Calculated properties

We ran rev-vdW-DF2 on an ordered monolayer of the carboxylic acid C12H25NO2 (R-COOH → RCOO* + ½ H2, R = 11-aminoundecyl) on pristine W(110) (surface density 3.54 molecules per nm², 1 in each cell) (remark: not checked against measurements; a carboxylate has bent over, and binds through its carbon too) and found that its ΔE_rxn per molecule (vs uncoated surface + gas, negative if favourable) is -3.22 eV and its SAM formation energy per area vs the unfunctionalized surface and gas-phase precursor (favorable when negative) is -11.4 eV/nm².
When wet-etch cleavage of the Hf–O bond of Hf(OH)3–OZr(OH)3 (doped/mixed HfO2 cluster model) by HF(aq) with H3O⁺(aq) (3 additional explicit water molecules, 1 M pre-associated etchant, alternative to the lowest pathway found, incoming group binds to the metal first) is calculated with ωB97M-V/SMD//B3LYP-D4 (remark: this method missed its lab check; the metal has fewer neighbors than in many solids, so may react far more easily than its film; the metal may hold too few waters; ωB97M-V's barriers on metals are below measured ones; forms with a further bridge, which can be much lower, were left out), the activation free energy at 25 °C (largest rise from the reactants or any earlier minimum) is 60.2 kJ/mol.
When the point defect Cd_{V} in V2N [P-31m, No. 162] is calculated with DFT-r2SCAN, the partial charge on cadmium from Bader analysis is 0.16 e, the Cd magnetic moment is 0 μB, the relaxation volume ΔV_rel is 7.7 Å3, the shortest Cd-N interatomic distance is 2.21 angstrom and the shortest Cd-V interatomic distance is 2.69 angstrom.
When Se_{As}-Vac_{As} in zinc-blende GaAs (overall spin moment 0 μB when the defect charge is 0, 1 μB when it is -1) is calculated with DFT-r2SCAN (remark: one charge is never the lowest (negative U); the same atoms are lower as another defect; it has rearranged away from the named sites; one vibration describes it poorly; from an extrapolated curve; such values missed their lab check), the S (q = 0, from the q = -1 geometry) is 24.
When CH4 adsorbate on the clean (100) surface of nickel (undissociated, 1.04 molecules/nm²) is calculated with vdW-DF2 (remark: the same calculation in r2SCAN+rVV10 missed its lab check), the adsorption energy (negative if bound) is -0.13 eV.
When the etch step (*Ge)(*GeH)2Ge• + SF4(g) → (*Ge)(*GeH)2GeF + SF3(g) (the dangling bond taking F from SF4) on H/Ge(110) at a coverage of one H on every top-layer Ge atom (lateral cell size: 1.36 nm²) is calculated with HSE06-D3(BJ)//r2SCAN+rVV10 (remark: a structure isn't fully relaxed; its k-points omit Γ, so the gap may be too wide), the computed thin-slab band gap including surface states after the reaction step and removal of any gaseous product is 2.48 eV, the highest occupied eigenvalue of the reacted slab, referenced to the vacuum level, with no gas-phase products present is -5.36 eV and the E_LUMO of the reacted slab (E_vac = 0, any gas product removed) is -2.88 eV.
When the reaction Rh(C2H4)(Cp)* → Rh(C2H4)* + (Cp)* on Rh(100) is calculated with harmonic transition-state theory on r2SCAN+rVV10//rev-vdW-DF2 (remark: the same calculation in rev-vdW-DF2 missed its lab check on barriers; a bond is so stretched that an adsorbate may be little more than its pieces; a pose with a barely broken bond is lower; the barrier may be far too high, as the path may not begin at the reactant's lowest pose), the log₁₀ of the forward rate constant kf (s⁻¹) at 200 °C is 3.9, the log₁₀ of the forward rate constant kf (s⁻¹) at 300 °C is 5.6 and the log₁₀ of the forward rate constant kf (s⁻¹) at 400 °C is 6.8.
We ran r2SCAN+rVV10 on a single Si adatom on the Ru(10-10) surface (remark: not checked against measurements; the slab's magnetism may be an artefact) and found that its energy change on adsorbing an isolated atom on the surface (negative if bound) is -6.451 eV.